{"formula": "Mg4MnNbN6", "sg": "C2", "case": "(131) surface", "xc": "DFT-r2SCAN", "surface energy γ [J m⁻²]": 1.06}
{"formula": "epsilon-Bi2O3", "sg": "Pccn", "xc": "r2SCAN, with faces that a learned potential relaxed and DFT didn't", "nanoparticle formation energy ΔEf at a size of 5 nm, using slab models relaxed only with a machine-learned interatomic potential [eV per atom]": -1.210}